We ran HSE06 on a (001)-oriented Lu2Te3 surface [Fddd] (18.9-Å-thick slab) and found that its computed band gap is 1.47 eV.
When a (110) film of TiNbO4 (about 7 Å thick ({100} on the underlying tetragonal axes)) is calculated with r2SCAN, the computed band gap is 0.00 eV.